According to HSE06 on r²SCAN+rVV10 geometries, perovskite SrTiO3 with 2 In substituting for Ti and 1 O vacancy per 8 formula units (lowest arrangement found, stress-free, space group P1) (remark: not checked against measurements) has a theoretical band gap of 3.61 eV.
According to hybrid DFT (HSE06), wurtzite AlN with Sc on 41.7% of the cation sites, with the dopants filling adjacent basal planes in turn (stress-free, Al28Sc20N48 cell) (remark: this method missed its lab check) has a theoretical band gap (counting any defect levels) of 4.59 eV.
According to HSE06 on r²SCAN+rVV10 geometries, Hf0.5Zr0.5O2 + 6.25 at.% Al (cation basis), orthorhombic Pbca, antipolar, with 1.56% of O sites empty to balance the dopant charge (clamped to the polar phase's (001) plane at -1% biaxial strain, in its own lowest orientation, one quasi-random Hf15Zr15Al2O63 cell) (remark: not checked against measurements) has a theoretical band gap (counting any defect levels) of 5.39 eV.
At the HSE06 on r²SCAN+rVV10 geometries level, orthorhombic antipolar HfO2 (space group No. 61, Pbca) containing silicon on 6.25% of its cation sites (clamped to the polar phase's (111) plane at -1% biaxial strain, in its own lowest orientation, one quasi-random Hf30Si2O64 cell) (remark: not checked against measurements) shows a theoretical band gap (counting any defect levels) of 5.56 eV.
At the r²SCAN+rVV10 level, orthorhombic antipolar HfO2 (space group No. 61, Pbca) containing cerium on 6.25% of its cation sites (clamped to the polar phase's (001) plane at -1% biaxial strain, in its own lowest orientation, one quasi-random Hf30Ce2O64 cell) (remark: not checked against measurements) shows a theoretical band gap (counting any defect levels) of 2.58 eV.
According to r²SCAN+rVV10, w-AlN with a 180° domain wall on (10-10) (the zigzag inversion boundary IDB*, at -3% biaxial strain across the polar axis) (remark: not checked against measurements; small changes of the gap are unreliable) has a theoretical band gap (of a single domain, on the supercell's k-mesh) of 5.31 eV, a theoretical band gap (with the walls, on the supercell's k-mesh) of 5.30 eV, a valence band edge relative to a single domain's of -0.02 eV and a conduction band edge relative to a single domain's of -0.03 eV.
According to DFT-PBEsol, a rutile TiO2/SiO2 (100) superlattice (1 and 3 cation planes in turn, stress-free, space group P2/m) (remark: not checked against measurements) has a theoretical band gap of 1.19 eV.
At the r²SCAN+rVV10 level, antipolar orthorhombic (Pbca) ZrO2 with Y on 12.5% of the cation sites and compensating vacancies on 3.12% of the O sites, with the dopants filling adjacent cation planes in turn, normal to the polar phase's b axis (stress-free, Zr28Y4O62 cell) (remark: not checked against measurements) shows a theoretical band gap (counting any defect levels) of 4.13 eV.
According to HSE06 on r²SCAN+rVV10 geometries, tetragonal (P42/nmc) ZrO2 with Si on 9.38% of the cation sites (stress-free, one quasi-random Zr29Si3O64 cell) (remark: not checked against measurements) has a theoretical band gap (counting any defect levels) of 5.71 eV.
According to DD-PBE0 on r²SCAN+rVV10 geometries, orthorhombic CaZrO3 has a theoretical band gap of 6.08 eV.
At the hybrid DFT (HSE06) level, cation–anion co-doped tetragonal ZrO2 (P42/nmc) with Ta on 6.25% of cation sites and N on 3.12% of anion sites (stress-free, one quasi-random Zr30Ta2O62N2 cell) (remark: not checked against measurements) shows a theoretical band gap (counting any defect levels) of 5.22 eV.
At the HSE06 on r²SCAN+rVV10 geometries level, antipolar orthorhombic HfO2 (Pbca) with 6.25 cat.% Gd, 3.12 cat.% Ce and charge-compensating oxygen vacancies (1.56% of O sites) (stress-free, one quasi-random Hf29Gd2CeO63 cell) (remark: not checked against measurements; 4f levels left out) shows a theoretical band gap (counting any defect levels) of 3.90 eV.
According to HSE06 on r²SCAN+rVV10 geometries, HfO2 + 18.8 at.% Lu (cation basis), orthorhombic Pbca, antipolar, with 4.69% of O sites empty to balance the dopant charge (stress-free, one quasi-random Hf26Lu6O61 cell) (remark: not checked against measurements) has a theoretical band gap (counting any defect levels) of 5.73 eV.
According to r²SCAN+rVV10, HfO2 + 6.25 at.% Al (cation basis), orthorhombic Pbca, antipolar, with 1.56% of O sites empty to balance the dopant charge (clamped to the polar phase's (111) plane at +3% biaxial strain, in its own lowest orientation, one quasi-random Hf30Al2O63 cell) (remark: not checked against measurements) has a theoretical band gap (counting any defect levels) of 4.47 eV.
According to HSE06 on r²SCAN+rVV10 geometries, tetragonal (P42/nmc) HfO2 with Ba on 3.12% of the cation sites and compensating vacancies on 1.56% of the O sites (clamped to the polar phase's (111) plane at +3% biaxial strain, in its own lowest orientation, one quasi-random Hf31BaO63 cell) (remark: not checked against measurements; the tetragonal cell is distorted, and is tetragonal only on average) has a theoretical band gap (counting any defect levels) of 5.80 eV.
According to HSE06 on r²SCAN+rVV10 geometries, layered hexagonal (held flat) GaN with Zn on 12.5% of the cation sites and Ti on 12.5% of the cation sites (stress-free, one quasi-random Ga36Zn6Ti6N48 cell) (remark: this method missed its lab check) has a theoretical band gap (counting any defect levels) of 2.39 eV.